* cubic N8Ti7Y (Fm-3m): r²SCAN computed VBM–CBM gap 0.0 eV
* triclinic AgO3Rh (P-1): r²SCANh computed VBM–CBM gap 0.4 eV
* monoclinic ReSi6W2 (C2/m): r²SCAN computed VBM–CBM gap 0.0 eV
* trigonal GaIO6Zn (P312): HSE computed VBM–CBM gap 1.7 eV
* rhombohedral In32S32SeSn7 (R3): HSEsol computed VBM–CBM gap 0.9 eV
* rhombohedral O6Sr4Tc (R-3c): HSE computed VBM–CBM gap 3.1 eV
* MgInSbTe (Pmn21): HSE computed VBM–CBM gap 1.5 eV
* Rb2NaVSe4 (Fddd): r²SCAN+rVV10 computed VBM–CBM gap 1.5 eV